Relaxed structures from a DFT study of interstitial H in amorphous In-Sn oxide (In:Sn = 5:1)

They can include metastable forms and reference structures, such as a clean host or a free molecule. Learned potentials proposed many of the starting structures, and made any amorphous part.

A periodic cell (HIn50O95Sn10, charge -1), relaxed in HSE06:
156
Lattice="12.685 0 0 0 12.685 0 0 0 12.685" pbc="T T T"
H 12.078 7.175 0.25
O 10.008 2.523 0.284
Sn 9.779 9.79 0.301
In 7.493 12.083 0.398
O 1.924 2.626 0.552
In 8.144 3.38 0.754
O 6.8 6.637 0.8
In 3.211 7.926 0.876
O 2.249 12.557 0.927
O 5.582 12.088 1.019
O 3.974 5.227 1.11
In 9.036 6.434 1.121
O 1.178 9.273 1.076
O 3.705 10.015 1.127
In 10.248 0.698 1.204
O 12.384 4.494 1.229
O 8.005 1.229 1.289
In 1.808 4.838 1.263
O 4.557 2.133 1.407
O 9.354 11.398 1.44
O 6.474 9.289 1.481
O 12.315 0.817 1.56
O 11.095 9.396 1.713
In 12.553 7.715 1.877
O 6.633 3.619 2.247
O 9.174 4.546 2.223
In 2.024 10.779 2.276
In 2.865 1.504 2.39
O 10.797 6.654 2.583
In 5.312 10.669 2.585
In 4.617 4.106 2.671
O 1.717 6.784 2.66
Sn 6.422 7.71 2.716
O 8.443 7.723 2.704
O 4.346 7.838 2.716
In 6.504 1.407 2.765
In 11.208 4.609 2.935
O 2.431 3.638 2.96
In 10.723 10.857 3.132
O 3.625 11.682 3.291
O 10.408 0.252 3.358
O 6.713 12.102 3.439
O 0.101 11.17 3.499
In 12.511 0.829 3.742
O 4.836 2.171 3.885
In 7.851 4.387 3.881
O 6.48 6.065 3.872
O 1.834 0.839 4.013
O 11.118 2.801 4.008
O 8.108 2.272 4.102
Sn 9.871 7.704 4.089
O 2.061 9.273 4.147
Sn 2.99 7.42 4.171
O 11.978 8.267 4.23
O 6.325 9.304 4.194
O 3.914 5.449 4.309
O 9.435 9.761 4.251
O 12.555 5.098 4.576
In 7.773 10.957 4.718
In 2.05 4.503 4.816
O 9.256 5.694 4.776
Sn 9.727 1.448 4.909
Sn 0.34 9.87 5.133
In 3.026 11.942 5.194
O 11.665 1.012 5.715
Sn 5.044 2.443 5.778
O 6.452 3.956 5.771
In 5.538 5.937 5.755
O 1.924 6.459 5.819
O 4.255 7.753 5.794
O 8.863 12.554 5.79
O 1.025 3.03 5.882
In 12.446 6.791 5.895
In 11.719 3.589 5.954
O 4.787 11.031 6.03
O 9.991 7.823 6.117
O 11.363 10.724 6.109
O 1.313 11.359 6.101
In 5.811 9.171 6.305
O 3.602 0.957 6.445
O 3.557 3.581 6.371
O 9.683 2.784 6.519
O 6.351 1.253 6.628
O 0.381 8.606 6.676
O 7.767 10.239 6.699
In 9.018 6.08 6.811
O 7.109 7.17 6.815
O 11.129 5.445 6.91
In 9.837 9.673 7.079
In 12.372 12.291 7.15
Sn 2.213 2.246 7.208
In 7.415 2.997 7.498
In 5.015 12.391 7.53
In 3.076 7.078 7.628
O 4.907 5.828 7.763
In 8.399 12.427 7.771
O 1.102 0.906 8.196
O 8.176 4.766 8.187
O 12.197 3.366 8.276
O 5.227 8.77 8.322
In 10.44 2.276 8.431
O 10.905 0.286 8.553
O 0.443 6.74 8.594
O 2.382 8.796 8.563
Sn 0.32 8.834 8.676
O 10.934 8.806 8.67
O 8.412 1.613 8.802
O 5.665 2.815 8.762
In 6.416 7.13 8.829
O 3.567 11.691 8.785
O 6.575 12.186 8.795
O 2.497 3.254 8.876
In 11.62 5.365 8.967
O 0.162 10.919 8.955
O 9.203 10.929 9.023
In 4.283 4.381 9.196
O 3.069 6.093 9.512
O 9.88 6.271 9.638
In 3.912 9.785 9.597
In 1.814 12.206 9.749
In 0.786 2.816 9.956
O 7.638 8.517 10.062
In 7.339 10.727 10.108
In 6.25 1.467 10.242
O 10.085 3.371 10.186
In 11.047 11.629 10.193
In 9.774 8.21 10.316
In 8.422 4.817 10.355
O 6.536 5.815 10.438
In 1.421 6.498 10.639
O 0.523 8.407 10.648
O 0.069 4.802 10.716
O 2.013 1.279 10.927
O 5.456 10.254 11.029
O 7.582 0.141 11.124
In 9.168 1.645 11.112
O 2.592 10.648 11.1
O 4.435 3.972 11.236
O 4.652 0.693 11.274
O 7.499 3.001 11.387
O 10.939 9.861 11.37
O 12.258 2.171 11.487
O 0.207 11.975 11.483
O 10.193 0.01 11.787
In 0.665 9.982 11.904
O 4.636 7.67 11.989
O 8.004 10.279 12.101
In 3.716 2.292 12.158
In 11.315 3.983 12.164
In 5.234 5.677 12.187
In 6.525 8.594 12.182
O 9.342 5.021 12.281
In 4.131 11.54 12.319
O 9.271 7.959 12.401
Sn 0.783 0.972 12.592
O 1.96 6.5 12.613

A periodic cell (HIn50O95Sn10, charge -1), relaxed in r2SCAN:
156
Lattice="12.685 0 0 0 12.685 0 0 0 12.685" pbc="T T T"
O 10.029 2.469 0.162
Sn 9.834 10.053 0.322
O 2.018 2.651 0.527
In 8.166 3.413 0.709
O 6.829 6.696 0.705
In 7.572 11.98 0.686
In 3.189 7.901 0.815
O 2.316 12.588 0.896
In 9.066 6.533 1.004
O 1.217 9.132 0.959
O 5.564 12.097 0.997
O 12.349 4.574 1.119
O 3.979 5.271 1.085
O 3.679 10.008 1.109
In 1.803 4.817 1.157
In 10.256 0.831 1.44
O 8.046 1.276 1.382
O 4.646 2.154 1.429
O 6.371 9.301 1.492
O 12.377 0.99 1.56
O 11.327 9.598 1.592
O 8.964 10.916 2.044
O 6.649 3.7 2.21
O 9.219 4.616 2.162
In 12.676 7.91 2.172
In 2.013 10.785 2.188
In 2.934 1.541 2.395
O 10.929 6.727 2.437
O 1.726 6.699 2.647
In 5.241 10.716 2.584
In 4.635 4.206 2.711
Sn 6.447 7.742 2.712
O 8.483 7.695 2.683
O 4.358 7.771 2.661
In 6.457 1.5 2.797
O 2.416 3.688 2.898
In 11.245 4.628 2.896
O 3.568 11.768 3.245
In 10.774 10.721 3.29
O 10.494 0.168 3.405
O 0.238 11.21 3.413
O 6.598 12.182 3.441
In 12.589 0.82 3.687
O 6.455 6.077 3.833
O 11.089 2.807 3.939
In 7.877 4.413 3.851
O 4.788 2.331 3.973
O 2.102 9.195 3.967
O 1.891 0.999 4.056
O 8.13 2.308 4.084
Sn 3.051 7.377 4.146
Sn 9.923 7.573 4.076
O 12.01 8.393 4.135
O 6.33 9.338 4.179
O 3.916 5.404 4.407
O 9.457 9.57 4.469
In 7.822 10.96 4.515
O 12.495 5.115 4.609
In 1.937 4.559 4.71
O 9.261 5.716 4.774
Sn 9.736 1.433 4.899
Sn 0.516 9.859 5.06
In 3.08 12.186 5.168
O 11.78 1.121 5.647
O 8.839 12.507 5.648
O 6.511 4.028 5.758
In 5.66 6.01 5.798
O 1.892 6.478 5.769
O 4.286 7.783 5.779
O 11.471 10.761 5.769
Sn 5.021 2.584 5.906
O 1.203 3.127 5.981
In 11.798 3.421 5.992
O 4.804 11.148 5.968
O 10.334 7.654 6.121
O 1.46 11.326 6.052
In 12.408 6.713 6.16
In 5.814 9.299 6.284
O 3.583 1.12 6.529
O 6.366 1.275 6.554
O 9.672 2.631 6.58
O 0.502 8.643 6.641
O 7.857 10.292 6.644
In 9.929 9.64 6.722
O 7.249 7.255 6.79
O 3.769 3.755 6.918
O 11.056 5.197 6.933
In 9.081 6.068 6.914
In 12.477 12.277 6.972
In 7.583 2.863 7.415
Sn 2.224 2.415 7.529
In 3.037 6.925 7.537
In 4.999 12.457 7.536
In 8.443 12.272 7.709
O 4.999 6.08 7.828
O 10.664 12.594 7.968
O 1.079 0.773 8.148
O 8.062 4.721 8.136
O 12.234 3.179 8.266
O 5.366 8.976 8.317
O 0.18 6.718 8.394
In 10.518 2.019 8.541
Sn 0.276 8.804 8.639
O 10.892 9.083 8.559
O 5.769 2.777 8.735
O 3.545 11.633 8.741
In 6.526 7.277 8.822
O 2.39 8.463 8.792
O 6.567 12.228 8.802
O 8.446 1.507 8.878
O 0.247 10.867 8.909
In 11.444 5.201 9.004
In 4.618 4.463 9.131
O 2.746 5.547 9.173
O 9.056 10.921 9.266
O 9.705 6.454 9.368
In 3.884 9.749 9.586
In 1.813 12.225 9.739
In 11.033 11.491 9.843
In 1.011 3.017 9.932
O 10.223 3.677 10.038
In 6.325 1.387 10.169
O 7.583 8.486 10.208
In 7.243 10.791 10.238
O 10.867 0.882 10.34
In 8.382 4.778 10.255
O 6.41 5.705 10.303
In 9.761 8.348 10.274
In 1.487 6.516 10.501
O 0.356 8.3 10.618
O 0.102 4.873 10.674
O 2.088 1.354 10.881
H 11.591 1.454 10.907
O 5.38 10.235 11.062
O 2.537 10.607 11.083
O 4.66 0.67 11.19
O 4.352 4.011 11.176
O 7.479 0.051 11.303
In 9.089 1.326 11.283
O 7.573 2.933 11.349
O 11.009 9.972 11.298
O 12.409 2.297 11.489
O 0.236 12.048 11.481
In 0.544 9.983 11.833
O 4.567 7.631 11.881
In 3.822 2.279 12.141
In 11.259 4.031 12.06
O 9.285 5.067 12.202
In 5.263 5.662 12.167
In 6.456 8.612 12.194
O 7.958 10.212 12.198
In 4.119 11.553 12.291
O 9.626 8.07 12.413
O 1.868 6.508 12.533
Sn 0.871 1 12.584
O 9.855 12.187 12.596

A periodic cell (HIn50O95Sn10, charge -1), relaxed in HSE06:
156
Lattice="12.685 0 0 0 12.685 0 0 0 12.685" pbc="T T T"
O 10.033 2.454 0.174
Sn 9.831 10.058 0.291
O 2.018 2.65 0.527
In 8.183 3.403 0.723
O 6.83 6.696 0.701
In 7.587 11.995 0.679
In 3.201 7.934 0.797
O 2.308 12.594 0.926
In 9.056 6.535 0.997
O 1.222 9.134 0.96
O 5.583 12.062 0.974
O 12.35 4.569 1.127
O 3.989 5.216 1.078
O 3.675 10.021 1.082
In 1.804 4.837 1.178
In 10.267 0.814 1.435
O 8.051 1.273 1.403
O 4.632 2.142 1.453
O 6.352 9.276 1.492
O 11.334 9.607 1.536
O 12.38 0.984 1.563
O 8.978 10.903 2.003
O 6.655 3.692 2.213
O 9.218 4.623 2.165
In 12.68 7.927 2.183
In 2.024 10.782 2.189
In 2.889 1.59 2.371
O 10.934 6.734 2.449
In 5.258 10.717 2.566
In 4.638 4.199 2.72
O 1.691 6.674 2.682
Sn 6.436 7.735 2.712
O 8.47 7.671 2.687
O 4.337 7.752 2.651
In 6.478 1.508 2.83
O 2.398 3.699 2.905
In 11.241 4.636 2.898
In 10.767 10.688 3.245
O 3.571 11.651 3.296
O 10.488 0.156 3.397
O 0.226 11.193 3.399
O 6.612 12.176 3.435
In 12.599 0.745 3.677
In 7.876 4.418 3.843
O 6.44 6.077 3.831
O 1.901 0.959 4.018
O 4.814 2.362 3.99
O 11.061 2.84 3.968
O 2.054 9.15 3.971
O 8.136 2.32 4.096
Sn 3.042 7.367 4.144
Sn 9.915 7.577 4.066
O 11.95 8.48 4.081
O 6.33 9.336 4.182
O 3.898 5.398 4.409
O 9.447 9.58 4.448
In 7.82 10.966 4.537
O 12.48 5.133 4.627
In 1.907 4.586 4.7
O 9.24 5.726 4.765
Sn 9.745 1.436 4.891
Sn 0.492 9.856 5.056
In 3.082 12.184 5.177
O 11.794 1.107 5.61
O 8.818 12.534 5.652
O 6.505 4.044 5.779
In 5.668 6.022 5.798
O 1.898 6.484 5.792
O 4.295 7.78 5.757
O 11.468 10.759 5.791
Sn 5.013 2.615 5.915
O 1.205 3.155 5.987
In 11.793 3.415 5.99
O 4.803 11.171 6.003
O 1.443 11.327 6.02
O 10.33 7.64 6.095
In 12.411 6.688 6.205
In 5.787 9.32 6.271
O 3.572 1.137 6.516
O 6.34 1.314 6.577
O 9.684 2.611 6.576
O 0.434 8.633 6.627
O 7.878 10.285 6.636
In 9.943 9.62 6.705
O 7.266 7.22 6.814
In 9.08 6.044 6.887
O 3.78 3.735 6.982
O 11.055 5.192 6.95
In 12.472 12.282 6.96
In 7.583 2.865 7.431
Sn 2.21 2.417 7.527
In 3.061 6.955 7.543
In 5.003 12.499 7.543
In 8.453 12.273 7.708
O 5.002 6.08 7.819
O 10.672 12.599 7.965
O 1.083 0.76 8.132
O 8.13 4.695 8.146
O 12.212 3.161 8.261
O 5.345 8.955 8.288
O 0.166 6.72 8.416
In 10.507 2.013 8.541
Sn 0.279 8.805 8.631
O 10.885 9.076 8.559
O 2.388 8.548 8.691
O 5.803 2.805 8.779
In 6.524 7.283 8.819
O 3.556 11.685 8.751
O 6.573 12.24 8.796
O 8.456 1.504 8.868
O 0.24 10.861 8.916
In 11.432 5.185 9.017
In 4.619 4.475 9.135
O 2.792 5.637 9.211
O 9.047 10.941 9.264
O 9.728 6.439 9.421
In 3.881 9.788 9.54
In 1.804 12.228 9.736
In 11.024 11.467 9.814
In 0.987 2.975 9.927
O 10.232 3.662 10.06
In 6.33 1.402 10.19
O 7.58 8.497 10.194
In 7.246 10.813 10.241
O 10.862 0.857 10.336
In 8.398 4.78 10.27
O 6.43 5.718 10.302
In 9.748 8.339 10.271
In 1.465 6.489 10.528
O 0.421 8.315 10.605
O 0.106 4.846 10.669
O 2.083 1.336 10.891
H 11.575 1.399 10.895
O 5.379 10.233 11.027
O 2.552 10.623 11.064
O 4.675 0.7 11.224
O 4.376 4.013 11.176
O 7.49 0.069 11.298
In 9.1 1.334 11.284
O 11.005 9.963 11.277
O 7.598 2.933 11.368
O 12.413 2.274 11.496
O 0.251 12.034 11.502
In 0.56 9.984 11.83
O 4.59 7.63 11.905
In 11.269 4.004 12.072
In 3.829 2.302 12.16
O 9.302 5.056 12.219
In 5.264 5.667 12.169
In 6.463 8.62 12.188
O 7.947 10.224 12.19
In 4.136 11.552 12.27
O 9.595 8.079 12.407
O 1.892 6.511 12.548
Sn 0.877 0.987 12.587
O 9.848 12.194 12.589

A periodic cell (In50O95Sn10), relaxed in r2SCAN:
155
Lattice="12.685 0 0 0 12.685 0 0 0 12.685" pbc="T T T"
O 1.856 6.584 0.011
O 9.853 12.21 0.062
O 10.04 2.512 0.203
Sn 9.807 10.052 0.354
O 2.126 2.67 0.481
In 8.123 3.377 0.685
O 6.836 6.652 0.686
In 7.595 12.036 0.724
In 3.262 7.955 0.804
O 2.313 12.638 0.845
O 5.58 12.03 0.935
In 9.035 6.537 0.955
O 1.18 9.138 0.984
O 12.383 4.622 1.133
O 3.996 5.245 1.135
O 3.656 10.019 1.085
In 1.845 4.778 1.151
In 10.294 0.931 1.517
O 8.057 1.317 1.505
O 4.707 2.059 1.505
O 6.3 9.215 1.488
O 12.413 1.033 1.575
O 11.282 9.562 1.632
O 9.157 4.635 2.108
In 1.985 10.817 2.147
O 8.879 10.858 2.116
O 6.627 3.691 2.242
In 0.002 7.858 2.2
In 2.95 1.519 2.41
O 10.874 6.748 2.403
In 5.239 10.713 2.546
O 8.414 7.597 2.71
O 4.305 7.718 2.668
In 4.62 4.237 2.818
In 11.17 4.628 2.796
Sn 6.394 7.707 2.762
In 6.439 1.539 2.938
O 2.409 3.643 2.865
O 1.64 6.544 2.874
O 3.557 11.731 3.218
In 10.739 10.705 3.307
O 10.483 0.143 3.425
O 0.217 11.177 3.394
O 6.559 12.191 3.436
In 12.609 0.762 3.683
O 10.96 2.794 3.846
In 7.852 4.459 3.826
O 6.352 6.021 3.883
O 1.9 0.935 4.045
O 2.078 9.167 3.954
O 4.71 2.39 4.069
Sn 9.882 7.527 4.076
Sn 3.049 7.386 4.216
O 12.024 8.285 4.202
O 6.301 9.336 4.159
O 8.052 2.389 4.312
In 7.817 10.919 4.429
In 1.718 4.719 4.467
O 12.292 5.201 4.534
O 3.811 5.369 4.505
O 9.441 9.503 4.464
O 9.225 5.68 4.827
Sn 9.726 1.403 4.917
Sn 0.505 9.829 5.042
In 3.071 12.133 5.147
O 11.791 1.104 5.61
O 1.02 3.145 5.648
O 8.758 12.505 5.607
O 4.324 7.801 5.733
O 11.428 10.705 5.712
In 11.645 3.526 5.802
O 1.797 6.433 5.825
In 5.524 6.025 5.896
Sn 4.759 2.598 6.043
O 6.21 4.026 5.96
O 4.753 11.154 6.001
O 1.421 11.311 6.023
In 12.338 6.787 6.106
O 10.271 7.624 6.147
In 5.76 9.319 6.277
O 3.382 1.093 6.528
O 6.153 1.258 6.547
O 9.808 2.624 6.609
O 7.826 10.26 6.584
O 0.519 8.677 6.681
In 9.888 9.62 6.732
O 7.144 7.138 6.892
In 12.42 12.203 6.928
O 11.105 5.186 6.984
In 9.054 6.051 6.995
Sn 1.788 2.35 7.262
In 7.484 2.8 7.325
O 3.408 3.589 7.282
In 4.9 12.463 7.585
In 8.368 12.213 7.667
In 2.607 6.488 7.772
O 10.604 12.532 7.867
O 4.676 6.049 7.953
O 1.015 0.74 8.094
O 8.08 4.601 8.102
O 0.307 3.344 8.341
O 0.336 6.7 8.341
O 5.374 9.028 8.328
In 10.509 1.949 8.568
O 10.905 9.028 8.553
O 8.387 1.464 8.723
O 5.742 2.725 8.745
Sn 0.28 8.821 8.668
O 3.446 11.576 8.735
O 6.521 12.176 8.801
In 6.382 7.278 8.877
O 0.232 10.879 8.904
In 11.53 5.28 9.015
O 2.391 8.199 9.038
O 9.019 10.807 9.194
In 4.659 4.39 9.268
O 9.702 6.453 9.299
O 2.531 5.116 9.588
In 3.843 9.694 9.585
O 10.363 3.676 9.846
In 10.973 11.499 9.788
In 1.787 12.295 9.764
In 6.425 1.351 10.142
In 8.425 4.716 10.181
O 7.549 8.448 10.237
In 7.228 10.771 10.248
O 10.885 0.825 10.275
In 1.193 3.393 10.25
O 6.402 5.65 10.261
In 9.726 8.356 10.254
O 0.236 8.353 10.649
O 2.169 1.543 10.722
In 1.482 6.674 10.687
O 12.651 5.162 10.803
O 5.361 10.181 11.047
O 4.712 0.607 11.14
O 2.508 10.571 11.076
O 7.566 0.039 11.297
In 9.247 1.244 11.348
O 7.696 2.878 11.296
O 4.545 3.904 11.298
O 10.981 10.058 11.326
O 0.328 12.133 11.464
O 12.54 2.539 11.586
O 4.574 7.57 11.854
In 0.502 10.049 11.86
In 11.248 4.079 12.077
O 9.296 5.065 12.124
In 3.941 2.17 12.2
In 5.311 5.622 12.23
In 6.465 8.592 12.19
O 7.945 10.228 12.226
In 4.123 11.516 12.244
O 9.616 8.081 12.386
Sn 0.856 1.109 12.543
